DFT results

- gas-phase DI process e⁻ + In(OSiH3) → In + SiH3O⁺ + 2e⁻ accompanied by isomerization of the fragment ion: PBE0-D3(BJ)//ωB97X-D3(BJ) (remark: not checked against measurements) thermochemical threshold E_th(0 K) 10.54 eV
- the gas-phase dissociative electron attachment e⁻ + BBr3(NCMe) → BBr2(NCMe) + Br⁻, NCMe: acetonitrile: PBE0-D3(BJ)//ωB97X-D3(BJ) (remark: not checked against measurements) thermochemical threshold E_th(0 K) -0.46 eV
- gas-phase dissociative ionization e⁻ + InCl2(OPh) → InCl2 + OPh⁺ + 2 e⁻: PBE0-D3(BJ)//ωB97X-D3(BJ) (remark: not checked against measurements) thermochemical threshold E_th(0 K) 10.77 eV
- the gas-phase dissociative ionization e⁻ + SiH3(NH2) → SiH2(NH2) + H⁺ + 2 e⁻: B2GP-PLYP-D3(BJ)//ωB97X-D3(BJ) (remark: not checked against measurements) thermochemical threshold E_th(0 K) 17.34 eV
- gas-phase ion-pair formation e⁻ + BMe2(AsH3) → BMe2⁻ + AsH3⁺ + e⁻: r2SCAN-D4//ωB97X-D3(BJ) (remark: not checked against measurements; the neutral has a lower form) thermochemical threshold E_th(0 K) 10.42 eV
- ScF⁻ formation by electron attachment to gas-phase ScOF with loss of a neutral oxygen atom: PBE0-D3(BJ)//ωB97X-D3(BJ) (remark: not checked against measurements) thermochemical threshold E_th(0 K) 5.74 eV
- the gas-phase dissociative ionization e⁻ + GaMe2(iPr) → GaMe2 + iPr⁺ + 2 e⁻: ωB97M-V//ωB97X-D3(BJ) (remark: not checked against measurements) thermochemical threshold E_th(0 K) 10.05 eV
- electron ionization of gaseous RuI with loss of a neutral iodine atom to leave Ru⁺ + 2e⁻: CCSD(T)//ωB97X-D3(BJ) (remark: not checked against measurements; includes a large, rough spin-orbit shift; an atom's spin-orbit lowering may be too small) thermochemical threshold E_th(0 K) 9.77 eV